DFT results

| Crystal | Symmetry | System | Functional | Remark | Result |
|---|---|---|---|---|---|
| SiH$_{3}$CH$_{3}$ adsorbed on the CH$_{3}$-precovered (5.2 nm⁻²), Ni/Si-terminated NiSi(111) surface | - | 1.16 nm² surface supercell | rev-vdW-DF2 | this method missed its lab check on clean surfaces | adsorption energy, with more negative values meaning stronger binding -0.27 eV; ΔE$_{ads}$ relative to the clean surface (positive = weaker adsorption) 0.11 eV |
| interstitial H near the interface of SiO$_{2}$ with GaN of either polarity | - | Ga-face (0001) GaN against a-SiO$_{2}$, interface 1, 1.8 Å into the amorphous side, neighbours 1 O (charge +1) or 1 Si (charge -1) | HSE06 | one site in one model | spin-only total magnetic moment of the supercell, charge state -1 0.00 μ_B; distance from the H atom to its nearest bonded neighbor, Si, in the -1 charge state 1.456 Å; IAO-based partial atomic charge on H at total charge -1 -0.19 e |
| clean C54-TiSi$_{2}$(001) | - | surface Ti atom (bonded to H and 8 Si, and to Si of the adsorbate; level with the adsorbate-free surface's top heavy atom; one of 2 alike) beside reacted SiH3Cl (split into SiH3 (on Si and Ti) and Cl (on Ti)), surface coverage 0.64 nm⁻² | PBEsol ΔSCF on r2SCAN+rVV10 geometries | its lab check passed, but had no case like this; the thin slab distorts; the surface is metastable, as it has a lower form; other products may be lower | ΔBE(Ti 2p3/2) vs. the substrate peak 0.47 eV |
| amorphous Ga-Zn-O with Ga:Zn = 5:1 | - | O atom (bonded to 3 Ga; 3.03 Å from the defect) at an O vacancy (charge 0; the missing O was bonded to 3 Ga; nearest metals Ga at 1.5 Å, Ga at 1.6 Å, Ga at 2.2 Å, Ga at 3.1 Å and Zn at 3.5 Å) | r2SCAN | such values missed their lab check; a learned potential made the glass | ¹⁷O quadrupolar coupling constant C_Q 4.98 MHz; asymmetry η$_{Q}$ of the quadrupole coupling tensor 0.14 |
| IrSi | Pnma | Pt in solid solution, chemical potentials bounded by the elemental phases or spontaneous vacancy formation, competing compounds not considered | RPBE on r2SCAN geometries | the same calculation in r2SCAN missed its lab check; this route is in doubt | equilibrium activation energy for diffusion by the Ir vacancy mechanism, relative to its most stable site (Ir-rich limit) 4.39 eV; Q (V_Si mechanism, equilibrium, Ir-rich, from the most stable site) 3.88 eV; Q (V_Ir mechanism, equilibrium, Si-rich, from the most stable site) 3.06 eV; equilibrium activation energy for diffusion by the Si vacancy mechanism, relative to its most stable site (Si-rich limit) 7.86 eV |
| decomposition of surface-bound CH$_{3}$CH$_{2}$OH to surface-bound CH$_{3}$CH$_{2}$O and H on Ru(0001) with 5.9 coadsorbed CH$_{3}$ per nm² | - | 1.02 nm² surface supercell | harmonic transition-state theory on optB88-vdW//rev-vdW-DF2 | the same calculation in rev-vdW-DF2 missed its lab check on clean surfaces' barriers | 200 °C forward rate constant, log10(k/s⁻¹) 7.9; 300 °C forward rate constant, log10(k/s⁻¹) 8.7; 400 °C forward rate constant, log10(k/s⁻¹) 9.3; log10 of the reverse reaction rate per site in s⁻¹ at unit coverages and 300 °C 1.8 |
| Si–H bond cleavage in SiH(SiH$_{3}$)F-H (Si cluster model) by H2O in aqueous solution | - | in neat water with 3 additional explicit waters, associative route | LC-ωPBE-D3(BJ)/SMD//B3LYP-D4 | this method missed its lab check | Gibbs free energy of the reactant complex relative to the separated reactants at 25 °C 17.9 kJ/mol; ΔG(separated reactants → intermediate adduct) at 25 °C 61.7 kJ/mol; relative Gibbs energy of TS2 (Si-H cleavage and H transfer, 25 °C, separated reactants = 0) 71.4 kJ/mol; ΔG of the product complex vs. separated reactants (25 °C) -65.2 kJ/mol |
| the reaction H2* → 2 H* on Al-terminated Al3Ta(110) precovered with 6.5 I per nm² | - | 1.4 nm² cell | RPBE//rev-vdW-DF2 | the layer has a lower arrangement that the search missed; the layer rearranges into a higher form than its reference, and a lower one may exist; the saddle is mainly another motion than the bond's breaking; it binds differently on the clean surface | coverage-induced shift of the transition-state energy from its clean-surface value, both relative to the gas phase -0.10 eV |